First-principles data

Ca$_3$SbBr$_2$Cl [P4/mmm] was studied in MACE-MPA-0 (machine-learned potential), where its incompressibility equals 33 GPa. Within PET-MAD-S 1.6 (machine-learned potential), CaCP$_2$ [R-3m] is found to have an incompressibility of 34 GPa. trigonal Zr2SSeTe2 [P3m1] was studied in rVV10, where its incompressibility equals 32 GPa. Ga$_5$SbAs$_4$ [I-4m2] was studied in GFN1-xTB (tight binding), where its incompressibility equals 56 GPa. Ag$_2$In$_2$Se$_3$S [C2] was studied in PET-OMat-S (machine-learned potential), where its incompressibility equals 45 GPa. intermetallic Zr$_4$AuCu [I422] was studied in MACE-MPA-0 (machine-learned potential), where its incompressibility equals 109 GPa. Within PET-OMAD-S (machine-learned potential), lithium hafnium rhodium silicide (LiHfRhSi) [F-43m] is found to have an incompressibility of 153 GPa. α-VIr [Cmmm] was studied in DFT-PBEsol, where its incompressibility equals 302 GPa. Within DFT-PBEsol, Cs$_4$SSe [R-3m] is found to have an incompressibility of 15 GPa. Within DFT-PBEsol, intermetallic CdPdAu$_6$ [I4/mmm] is found to have an incompressibility of 164 GPa. Within DFT-PBEsol, intermetallic NbCuZn [P-6m2] is found to have an incompressibility of 162 GPa. intermetallic TaCu$_3$ [Pm-3m] was studied in rev-vdW-DF2, where its incompressibility equals 164 GPa. Within DFT-PBEsol, scandium yttrium lutetium oxide (ScY$_2$LuO$_6$) [P3m1] is found to have an incompressibility of 156 GPa. Y$_4$CNO$_2$ [I4/mmm] was studied in DFT-PBEsol, where its incompressibility equals 159 GPa. Within DFT (LDA), CuAgCdGeTe4 [I-4] is found to have an incompressibility of 55 GPa. MgLaCu2Al [I-4m2] was studied in DFT (r2SCAN), where its incompressibility equals 73 GPa.